Formula, Space group, System, Method, Energy of formation [eV]
WLuO4, No. 13, "neutral V_O defect, at the O-rich extreme", r2SCANh, 5.17
monoclinic aluminum niobate, No. 12, "neutral V_O defect, at the O-rich extreme", r2SCAN, 6.15
LaPd2In2, P21/m, "neutral In vacancy, In-rich", r2SCAN, 1.70
Ti2LuNaO6, No. 31, "neutral V_O defect, at the O-rich extreme", r2SCAN, 5.54
Bi4As2Se3, No. 164, "neutral V_Se defect, at the Se-rich extreme", r2SCAN, 1.62
Ru3Ba6O14, No. 143, "neutral V_O defect, at the O-rich extreme", r2SCAN, 2.02
K3BN2, No. 14, "neutral V_N defect, at the N-rich extreme", r2SCAN, 3.06
SnRhS, No. 14, "neutral V_Sn defect, at the Sn-rich extreme", r2SCAN+rVV10, 3.53
lithium thioindate (LiInS2), No. 166, "neutral V_S defect, at the S-rich extreme", r2SCAN+rVV10, 3.02
SnAuNa, No. 44, "neutral V_Na defect, at the Na-rich extreme", r2SCAN, 1.52
Hg2CdZnS4, I-42m, "neutral Cd vacancy, Cd-rich", r2SCAN+rVV10, 3.61
HfTiO4, P21212, "neutral O vacancy, O-rich", r2SCAN, 5.80
YHfZr2N4, R3m, "neutral N vacancy, N-rich", r2SCAN, 3.57
Ir3Ba2O8, No. 12, "neutral V_O defect, at the O-rich extreme", r2SCAN, 3.07
AgY3N, No. 62, "neutral V_N defect, at the N-rich extreme", r2SCAN, 4.14
BaAg2O2, I41/amd, "neutral O vacancy, O-rich", r2SCAN, 2.90
Cd3Te2S, No. 44, "neutral V_Cd defect, at the Cd-rich extreme", r2SCAN+rVV10, 2.82
2H-CuYO2, No. 194, "neutral V_O defect, at the O-rich extreme", r2SCAN, 5.60
NiZrB2O6, No. 148, "neutral V_O defect, at the O-rich extreme", r2SCAN+U, 6.82
Wadsley–Roth WNb12O33, -, "neutral V_Nb defect, at the Nb-rich extreme", r2SCAN, 13.29
Sr2BeSi2O7, P-421m, "neutral Si vacancy, Si-rich", r2SCAN, 12.55
NdCu2Mn5O12, Immm, "neutral O vacancy, O-rich", r2SCAN, 3.10
BeIr2Tb2, No. 15, "neutral V_Tb defect, at the Tb-rich extreme", r2SCAN, 3.26
Tl3Ho5, No. 193, "neutral V_Tl defect, at the Tl-rich extreme", r2SCAN, 2.24